Calculated properties

crystal  symmetry  functional  result
Sr₄Hf₃ZrO₁₂  P-1  r2SCAN shifted to the HSE06 gap  n(589 nm) at 35° from c 1.99; refractive index n at 35° from [010] (λ = 589 nm) 1.99; RI at 589 nm (along a) 2.00
Sr₃AsN  P2₁/m  r2SCAN+rVV10 shifted to the HSE06 gap  refractive index at 589 nm for light polarized at 42° to a 2.73; RI at 589 nm (along b) 2.81; n(589 nm) at 27° from c 3.08
Li2Cu2NpS4  C2/m  r2SCAN shifted to the HSE06 gap  n(589 nm) at 28° from c 2.59; RI at 589 nm (along b) 2.76; refractive index at 589 nm for light polarized at 59° to a 3.51
CsLiFe₂Cl₆  P1  r2SCAN+U+rVV10 shifted to the HSE06 gap  refractive index n at 42° from [010] (λ = 589 nm) 1.68; refractive index at 589 nm for light polarized at 5° to a 1.70; n(589 nm) at 15° from c 1.71